DFT results

Cu4Si (I4/m) was studied in r2SCAN-L (remark: doubtful: it includes the strain energy of another functional's geometry), where its E_f equals 0.00 eV atom⁻¹.
A (001)-oriented slab of TaNb2 (ca. 10 Å thick, outermost niobium exchanged for vanadium) was studied in DFT-r2SCAN, where its E_vac − EF equals 3.49 eV.
Within DFT-HSE06, a free-standing 2D crystal of tin monotelluride (SnTe) (Pnma, no. 62) (3 ML) is found to have an E_vac − E_VBM of 4.35 eV.
A neutral Sr vacancy (next to 3 Ag and 2 Pd) in Sr7Pd2Ag2 (Imm2) (33-atom cell) was studied in DFT-r2SCAN (remark: doubtful: a label or description may not fit the structure that was computed), where its maximum host-atom displacement equals 3.435 Å.
Within r2SCAN-L, neutral antisite Mo on the Nb sublattice (Mo_Nb) in NbWMo2 (P4/mmm, no. 123) (32 atoms per supercell) is found to have an average DOS within approximately ±0.4 eV of the Fermi level of 0.496 states/eV per atom.
Within DFT-r2SCAN, neutral antisite Fe on the Zn sublattice (Fe_Zn) (next to 4 Ni and 8 Zn) in FeNiZn2 (P4mm, no. 99) (32 atoms per supercell) (remark: doubtful) is found to have a total spin magnetic moment of the cell of 29.51 Bohr magnetons.
Within MS0, the CrRu5Si4(1 0 1) surface (P4/mmm, no. 123) (8.5 Å slab) (remark: not the ground state; doubtful) is found to have a magnetic moment per atom of 0.26 Bohr magnetons per atom.
Within DFT-HSE06, substitutional Hf on the Nb site (Hf_Nb) in NbVO5 (Pnma, no. 62) (sublattice concentration 1/4) is found to have a computed width of the largest electronic gap close to EF of 1.752 eV, a computed gap between the highest occupied and lowest unoccupied levels of 0.000 eV, a total spin magnetic moment of the cell of 1 Bohr magnetons and a largest on-site spin moment of 0.248 Bohr magnetons.
Within MACE-MPA-0 (machine-learned potential), ordered Ni3Si0.5Ge0.5 (Fm-3m, no. 225) is found to have an average volume per atom of 11.1 Å^3/atom.
Within SevenNet-0 (machine-learned potential), a neutral Sr self-interstitial (Sr_i) in SrCu (Pnma, no. 62) (strontium-rich, 32 atoms/cell) is found to have a defect formation enthalpy ΔHf of 1.80 eV.
Within r2SCAN+D3(BJ), Ge7Si3C4 (Cm) is found to have an average DOS within approximately ±0.4 eV of the Fermi level of 0.141 states/eV per atom.
Within DFT (LDA), KTi2F7 (Cmmm, no. 65) is found to have an average DOS within approximately ±0.4 eV of the Fermi level of 0.405 states/eV per atom, a spin polarization near EF of 91.25 % and a largest on-site spin moment of 0.899 Bohr magnetons.
P8Se11S (P1) was studied in rev-vdW-DF2 (remark: doubtful: it relaxed to a cell whose proportions differ from the given one's by over 8%), where its E_f equals -0.05 eV atom⁻¹.
Substitutional Ge on the Ga site (Ge_Ga) (6-fold site) in InGa3Al2Sb6 (P2, no. 3) (sublattice concentration 1/12) was studied in DFT-r2SCAN (remark: doubtful: the cells may differ in a second way, such as a distortion that only some of them made, so their differences needn't come from the stated change), where its substitution energy equals 0.52 eV.
Within DFT-HSE06, substitutional Pd on the Pt site (Pd_Pt) (site 1 of 2) in Ni3Ti-type TiPt3 (sublattice concentration 1/24) is found to have a substitution energy of 0.17 eV.
Within DFT (LDA), a neutral interstitial O atom (O_i) in Hf2Ti4In3 (C2/m, no. 12) (relative to the pure elements, supercell of 27 atoms) (remark: doubtful: it includes the strain energy of another functional's geometry) is found to have a defect formation enthalpy ΔHf of -5.86 eV.